Tl2Ac2Ti3O10 (I4/mmm) by r2SCAN+rVV10 => electron effective mass for density of states calculations 1.1 m₀, conduction band effective density of states N$_{c}$ at 300 K 3.1e+19 cm⁻³, CB1–CB2 separation 0.59 eV, hole eff. mass 1.1 m₀, m*$_{DOS}$,h 3.8 m₀, effective valence band density of states (300 K) 1.9e+20 cm⁻³
Rb2TiBr5 (Pmmm) by r2SCAN+U+rVV10 => electron effective mass for density of states calculations 8.7 m₀, conduction band effective density of states N$_{c}$ at 300 K 6.4e+20 cm⁻³, E(next same-spin CB) − E(lowest CB) 0.01 eV, hole eff. mass 16 m₀, m*$_{DOS}$,h 10 m₀, effective valence band density of states (300 K) 8.3e+20 cm⁻³
TcHgRb$_{2}$Cl$_{6}$ (C2/m, #12) by r2SCAN+rVV10 => electron effective mass for density of states calculations 5.9 m₀, conduction band effective density of states N$_{c}$ at 300 K 3.6e+20 cm⁻³, E(next same-spin CB) − E(lowest CB) 0.04 eV, hole eff. mass 1.7 m₀, m*$_{DOS}$,h 4.6 m₀, effective valence band density of states (300 K) 2.5e+20 cm⁻³
gallium metaphosphate (Cc, #9) by r2SCAN => electron effective mass for density of states calculations 0.54 m₀, conduction band effective density of states N$_{c}$ at 300 K 9.9e+18 cm⁻³, CB1–CB2 separation 1.64 eV, hole eff. mass 6.4 m₀, m*$_{DOS}$,h 9.5 m₀, effective valence band density of states (300 K) 7.3e+20 cm⁻³